SnTh₃ (space group Pm3̄n), (211) surface plane by PBE => E_surf 0.9 J m-2
NiSi2 (space group Pnnm), (120) surface, no spin by r²SCAN => E_surf 1.4 J m-2
SnLa₃ (space group Pm3̄m), (211) surface plane by PBE => E_surf 0.8 J m-2
vacancy-ordered double perovskite PdK₂Cl₆ (space group Fm3̄m), (100) surface plane by r2SCAN+rVV10 => E_surf 0.3 J m-2
Ag₂PrGe₂ (space group I4/mmm), (001) surface plane by r²SCAN => E_surf 1.0 J m-2
ThY₂Te₃ (space group P6̄m2), (101̄1) surface plane by r2SCAN+rVV10 => E_surf 1.0 J m-2
La2LuMg (space group Fm-3m), (331) surface by r²SCAN => E_surf 0.9 J m-2
Mg₄AcCa₂Ge₄ (space group Immm), (121) surface plane by r²SCAN => E_surf 0.7 J m-2
RhBaGe₃ (space group I4mm), (112) surface plane by r²SCAN => E_surf 0.8 J m-2
RhTi₂ (space group I4/mmm), (101) surface plane by r2SCAN+rVV10 => E_surf 2.7 J m-2
ReSc₃ (space group Fm3̄m), (311) surface plane, same facet, different termination by PBE (remark: perhaps lowered by a distortion) => E_surf 1.2 J m-2
AgPdY₂ (space group Fm3̄m), (110) surface plane by r²SCAN => E_surf 1.1 J m-2
Ag11Sb (space group Cmcm), (100) surface, another cut by r²SCAN => E_surf 0.8 J m-2
La3Al (space group Pm-3m), (100) surface by r2SCAN+rVV10 => E_surf 1.0 J m-2
InTi₂B₂ (space group P6̄m2), (0001) surface plane by r²SCAN => E_surf 1.8 J m-2
Hf₂N₂S (space group Immm), (001) surface plane by r2SCAN+rVV10 => E_surf 1.2 J m-2
SrRh2P2 (space group I4/mmm), (001) surface, another cut by PBE => E_surf 0.7 J m-2
Sc3CO2 (space group I4/mmm), (110) surface by r²SCAN => E_surf 1.1 J m-2
AuAc₂Si (space group Amm2), (111) surface plane by r²SCAN => E_surf 0.8 J m-2
B2 IrAl (space group Pm-3m), (110) surface by r²SCAN => E_surf 2.0 J m-2
Sn₃CuRu₂Ta₃ (space group Cc), (130) surface plane by r²SCAN (remark: may be polar) => E_surf 2.0 J m-2
Al, (311) surface plane by PBE => E_surf 1.0 J m-2 [expt.: Al (Fm-3m): mean surface energy 1.14 J/m² (at 23-32% of melting temperature, possibly oxidized surface, void annealing)]
ScLiF₄ (space group I4₁/a), (001) surface plane by r²SCAN => E_surf 0.5 J m-2
PtCa₂ (space group Pnnm), (101) surface plane by PBE => E_surf 0.7 J m-2